First-principles data

amorphous SiO2 surface with an OH density of 4.1 nm⁻², (dimethylamino)trimethylsilane adsorbed, in-plane cell area 1.45 nm² by ωB97M-V//r2SCAN+rVV10 (remark: not checked against measurements; one patch of a glass that a learned potential made; the slab has a lower form) -> energy of molecular adsorption, with negative values meaning bound -1.06 eV
rhombohedral ZnInGaO4 [R3m, #160], Si(In), modeled as ordered, charge state q = +1 by r²SCAN -> Si-O bond length (3 nearest O atoms) 1.85 Å, longitudinal force constant ΦL(Si–O) for the 3 O atoms nearest to Si 1.8 eV/Å², silicon–oxygen separation for the 4th to 6th closest neighbouring oxygen atoms 1.88 Å, radial spring constant between silicon and the 4th to 6th closest oxygen atoms 0.6 eV/Å²